Calculated properties

## SnGe₄Te₅ (Cm)
r²SCAN results
directionally averaged hole effective mass (harmonic mean): 0.166 m₀

## γ-Na₂Ti₃Cl₈
revTPSS results
directionally averaged hole effective mass (harmonic mean): 5.438 m₀

## cubic BaSnO₃, uniaxial strain ∥ [001]: -1.5%
PBE+SOC results
remark: doubtful
directionally averaged hole effective mass (harmonic mean): 0.975 m₀

## TaNbO₅ (Pmn2₁), under biaxial strain of -1.5% in the (001) plane
GGA-PBEsol results
directionally averaged hole effective mass (harmonic mean): 2.124 m₀
strain energy Es: 6.454 meV per atom
average in-plane stress (tensile positive): -5.197 GPa

## ScLuO3 (R3)
GGA-PBEsol results
directionally averaged hole effective mass (harmonic mean): 1.361 m₀

## Na₂ZnSiO₄ (Pc), under biaxial strain of +1.2% in the (001) plane
r²SCAN results
remark: doubtful
directionally averaged hole effective mass (harmonic mean): 4.492 m₀

## Ba₂BiNbO₆ (Amm2)
GGA-PBEsol results
remark: doubtful
directionally averaged hole effective mass (harmonic mean): 0.280 m₀

## Ge₂SeTe (Cm), Cm configuration, 39% heteroatomic pairs
GLLB-SC results
directionally averaged hole effective mass (harmonic mean): 0.255 m₀